Pt2Si (Immm), on the lattice of Cu2Si; DFT-LDA (remark: without LO-TO splitting); highest zone-center phonon 382 cm⁻¹
Ca2AlF8 (C2/m), +4.5% shear strain between [100] and [010]; SevenNet-0 (machine-learned potential) (remark: without LO-TO splitting); highest zone-center phonon 544 cm⁻¹
Ge7C (Amm2), +0.8% biaxial strain in the (001) plane; PET-MAD-S 1.6 (machine-learned potential) (remark: without LO-TO splitting); highest zone-center phonon 539 cm⁻¹
Ba4Hg (I4/m), on the lattice of Ba4Zn; PET-OMat-S (machine-learned potential) (remark: without LO-TO splitting); highest zone-center phonon 82 cm⁻¹
stannite-type Cu₂CdGeTe₄, at 2 GPa; r²SCAN (remark: without LO-TO splitting); highest zone-center phonon 234 cm⁻¹
W₂GaC (P6₃/mmc), at 6 GPa; r²SCAN (remark: without LO-TO splitting); highest zone-center phonon 653 cm⁻¹
ZrNi₂P₂ (I4/mmm), -1% biaxial strain in the (100) plane; CHGNet 0.3.0 (machine-learned potential) (remark: without LO-TO splitting); highest zone-center phonon 333 cm⁻¹
C (R3̄m); rVV10 (remark: doubtful: the k-mesh, or the interpolation on it, may be too coarse; without LO-TO splitting); highest zone-center phonon 1552 cm⁻¹; vs experiment: C (diamond, Fd-3m): highest zone-centre phonon 1332 cm⁻¹ (single crystal, T2g, Raman)
ZrTa3C4 (I4/mmm); SevenNet-l3i5 (machine-learned potential) (remark: without LO-TO splitting); highest zone-center phonon 629 cm⁻¹
CaNiAgSi₂ (I4̄m2), on the lattice of CaNiCuSi2; HSE (remark: without LO-TO splitting); highest zone-center phonon 466 cm⁻¹
CdAg₂TiS₄ (I4̄); MACE-MPA-0 (machine-learned potential) (remark: without LO-TO splitting); highest zone-center phonon 360 cm⁻¹
Nb₂CrZn (P4/mmm); HSE (remark: without LO-TO splitting); highest zone-center phonon 263 cm⁻¹
kesterite-type Cu₂ZnGeTe₄, -1.5% biaxial strain in the (001) plane, other dimensions held; MACE-MPA-0 (machine-learned potential) (remark: without LO-TO splitting); highest zone-center phonon 196 cm⁻¹
Ge₂N₂S (I4/mmm); SG4 (remark: without LO-TO splitting); highest zone-center phonon 678 cm⁻¹
TaAu₅ (C2/m); r²SCAN (remark: without LO-TO splitting); highest zone-center phonon 158 cm⁻¹
TiIr₇ (Fm3̄m), +2% biaxial strain in the (001) plane; PET-OMat-S (machine-learned potential) (remark: without LO-TO splitting); highest zone-center phonon 196 cm⁻¹
Nb2Ru (P-3m1), on the lattice of Hf2Ru; r²SCAN (remark: without LO-TO splitting); highest zone-center phonon 206 cm⁻¹
Ti₄CP₂N (P3̄m1); PET-OMAD-S (machine-learned potential) (remark: without LO-TO splitting); highest zone-center phonon 604 cm⁻¹
In2ScAlO6 (R-3); GGA-PBEsol (remark: without LO-TO splitting); highest zone-center phonon 665 cm⁻¹
TaIr₅ (C2/m); MACE-MPA-0 (machine-learned potential) (remark: without LO-TO splitting); highest zone-center phonon 152 cm⁻¹
LiAgGa2Te4 (I-4); r²SCAN (remark: without LO-TO splitting); highest zone-center phonon 314 cm⁻¹
KTlH2F4 (I422); r²SCAN (remark: without LO-TO splitting); highest zone-center phonon 1323 cm⁻¹
MnRh (Pm-3m), +2.4% biaxial strain in the (110) plane, other dimensions held; HSE (remark: without LO-TO splitting); highest zone-center phonon 207 cm⁻¹
MnSnF₆ (Fm3̄m); HSE (remark: not the ground state; doubtful: two programs disagree under PBEsol; without LO-TO splitting); highest zone-center phonon 630 cm⁻¹
Rb₂Pd₃Se₄ (Fmmm); rev-vdW-DF2 (remark: without LO-TO splitting); highest zone-center phonon 249 cm⁻¹
Cd₄Zn₃S₆Se (R3m); SevenNet-l3i5 (machine-learned potential) (remark: without LO-TO splitting); highest zone-center phonon 309 cm⁻¹
Mg2Cd3ZnS6 (P-4m2); GGA-PBEsol (remark: without LO-TO splitting); highest zone-center phonon 391 cm⁻¹
CdAu₂Sn (Fm3̄m); HSE (remark: without LO-TO splitting); highest zone-center phonon 93 cm⁻¹
Ba₂GaBiO₆ (Fm3̄m); MACE-MPA-0+D3(BJ) (machine-learned potential) (remark: without LO-TO splitting); highest zone-center phonon 642 cm⁻¹
MgCeSn (I4/mmm), +3% biaxial strain in the (100) plane, other dimensions held; PET-OMat-S (machine-learned potential) (remark: without LO-TO splitting); highest zone-center phonon 196 cm⁻¹
Ta2W3Ge (R-3m); MACE-MPA-0 (machine-learned potential) (remark: without LO-TO splitting); highest zone-center phonon 253 cm⁻¹
NOCl (P2₁/c); rVV10 (remark: without LO-TO splitting); highest zone-center phonon 1916 cm⁻¹